With B3PW91, we obtain for ordered Mg₀.₂₅Zn₀.₇₅MoO₄ [C2, no. 5] (remark: doubtful: it includes the strain energy of another functional's geometry) a mixing enthalpy with respect to P2/c ZnMoO₄ and P2/c MgMoO₄ of -0.219 meV/atom.